Calculated properties

At the r2SCAN+rVV10 level, the etch step (*O)3Hf(OH) + HF(g) + H2O(g) → (*O)3HfF + H2O(g) + H2O(g) (HF replacing OH, with H2O as the proton's relay; Hf in place of the reacting Si atom) on OH-terminated SiO2(101) (α-cristobalite, single silanols, 4.9 OH nm⁻²) (1.63 nm² supercell) shows a change in the cell's outward dipole (after the step, with any gaseous product gone, from the surface before the step) of -0.02 e Å.

At the r2SCAN+rVV10 level, the etch step (*Si)(*SiH)2SiH + HF(g) + HF(g) → (*Si)(*SiH)2SiF + HF(g) + H2(g) (HF replacing H, with a second HF as the proton's relay) on H-terminated Si(110) (one H per surface Si atom) (1.25 nm² supercell) shows a change in the cell's outward dipole (at the transition state, from the surface before the step) of -0.15 e Å, a Hirshfeld charge of the reacting Si atom (at the transition state) of 0.16 e and a change in the cell's outward dipole (after the step, with any gaseous product gone, from the surface before the step) of -0.10 e Å.